First-principles data

## CrPt9Ag2 [P4/mmm], ferromagnetic (100) planes stacked antiferromagnetically
DFT (r2SCAN) results
total magnetic moment per atom: 0.00 μ_B/atom

## C8H4As2 [P21/c], external pressure of 2 GPa
HSE06+D3 results
maximum first-shell H–neighbour separation r_max: 1.082 Å
change in cell volume: -17.12 %